First-principles data

Formula & Space group & Case & Theory & Remark & Result \\
\hline
Al6P2As3Sb & #6 & neutral antisite Al on the Sb sublattice, 72-atom cell & HSE06 & - & calculated largest energy gap near the Fermi level 0.709 eV; calculated ε(lowest unoccupied) − ε(highest occupied) 0.709 eV \\
(101)-oriented CuSO4 surface & #112 & 11.8 Å film & HSE06 & doubtful & electron affinity χ 7.58 eV \\
Ru3RhAl4 & P4/mmm & (110) surface, 10.5 Å film & SOGGA & - & work function Φ 4.78 eV \\
Bi3SbS6 & - & (110) film, about 8 Å thick (on the ordered crystal's own axes), with Te for the outermost S & HSEsol & - & electron affinity χ 4.47 eV \\
ZnCu8La3 & #156 & neutral La-site vacancy (next to 12 Cu, 1 La and 3 Zn), 36-atom cell & PBEsol & - & DOS near EF (about ±0.4 eV) 0.562 states/eV per atom \\
FeMn7 & #225 & - & PBEsol+DMFT & - & largest long-lived d-shell local moment in the paramagnetic state 0.604 μB; maximum instantaneous local moment of a d shell 2.104 μB \\
Au2NiSb6 & #162 & neutral Sb interstitial, 27-atom cell, from the pure elements & MS-B86bl & doubtful: it includes the strain energy of another functional's geometry & energy of formation 0.63 eV \\
InSb5Se4Te5 & - & neutral antisite In on the Te sublattice (site 3 of 5) in a sheet, 30-atom cell, from the pure elements & HSE06 & doubtful: it includes the strain energy of another functional's geometry & energy of formation 1.48 eV \\